DFT results

| crystal | space group | functional | computed smallest direct gap [eV] |
|---|---|---|---|
| GeSSe | Cc | DFT-PBEsol | 2.033 |